Calculated properties

- Tb5GeSi2 (Cmcm): r2SCAN theoretical density 7.65 g cm⁻³, ΔE vs. competing phases 0 meV per atom, DOS at E_F 0.49 per eV per atom
- tetragonal intermetallic Ta4NiGa (001) (P4/nbm), no spin: r2SCAN work function 4.79 eV
- tetragonal sodium aluminum sulfide (NaAlS2) (I-42d): r²SCAN+rVV10 incompressibility 40 GPa
- YMoF6 (R-3): r2SCAN incompressibility 5 GPa
- orthorhombic intermetallic Nd11Cu4In9 (010) (Cmmm): r2SCAN work function 3.95 eV
- monoclinic Hg2Zn2TeSe3 (C2): r²SCAN+rVV10 G-modulus 20 GPa, tensile modulus 53 GPa
- tetragonal strontium copper oxide (SrCu2O2) (I4_1/amd): PBEsol theoretical density 5.73 g cm⁻³, ΔE vs. competing phases 29 meV per atom; vs measured: density 5.51 g/cm³ (single crystal, direct density measurement)
- monoclinic Ti8C3N2 (110) (C2/m): r2SCAN work function 3.27 eV
- wurtzite ZnTe (P63mc), (11-20) surface: r²SCAN+rVV10 ionisation energy 5.43 eV; vs measured: ZnTe (cubic): ionisation energy 5.76 eV (298 K, photoelectric threshold)
- orthorhombic uranium cobalt germanide (U3Co2Ge7) (Cmmm): r2SCAN theoretical density 10.21 g cm⁻³, ΔE vs. competing phases -21 meV per atom, cohesive energy 4.81 eV per atom, DOS at E_F 0.40 per eV per atom
- monoclinic zirconium vanadium oxide (ZrV3O9) (Cc): r²SCAN+U spin-spiral stabilization energy relative to the most stable collinear configuration 0.0 meV per magnetic atom, canting angle from collinear alignment of the spin spiral's closest spins that rotate relative to each other 0.00 degrees, magnitude of the spin-spiral wave vector q 0 ° per nm
- Eu2CoRu3Ge4 (P-4m2): r2SCAN net spin moment 1.37 μB per atom
- tetragonal manganese nickel arsenide (MnNi6As) (P4/mmm): r2SCAN theoretical density 8.92 g cm⁻³, ΔE vs. competing phases 31 meV per atom, cohesive energy 4.40 eV per atom, DOS at E_F 0.54 per eV per atom
- monoclinic Mn3(AsO4)2 (P2_1/c): r²SCAN+U theoretical density 4.29 g cm⁻³, ΔE vs. competing phases 10 meV per atom
- V3Co3Ga2 (R3m): r2SCAN volume 12.3 Å^3/atom
- orthorhombic magnesium iron oxide (Mg2FeO4) (Cmmm): spin-polarised G0W0 from HSE06 height of the lowest empty d state above the conduction band bottom from one-shot GW on top of HSE06 0.00 eV
- trigonal ordered CdTe0.8Se0.2 (P3m1): r²SCAN+rVV10 theoretical density 5.74 g cm⁻³, ΔE vs. competing phases 14 meV per atom, cohesive energy 2.48 eV per atom
- A15 V3Si: r2SCAN (remark: the magnetic order is undecided) net spin moment 0.19 μB per atom
- hexagonal perovskite Ba5Ta4O15: r²SCANh E_f -3.33 eV per atom
- Cs2Na4Zn2O5 (P42/mnm): r²SCAN+rVV10 theoretical density 4.32 g cm⁻³, ΔE vs. competing phases 41 meV per atom, cohesive energy 3.30 eV per atom
- tetragonal hafnium vanadium silicide (HfVSi) (P4/nmm): r2SCAN net spin moment 0.00 μB per atom
- orthorhombic holmium aluminum carbide (Ho3AlC3) (Pmma): r2SCAN incompressibility 92 GPa
- rhombohedral chromium molybdenum fluoride (CrMoF6) (R-3): r²SCAN+U incompressibility 32 GPa
- cubic Laves phase GdFe2: r2SCAN ε at σ_max in tension 32 %, theoretical tensile strength along a cube axis 15.6 GPa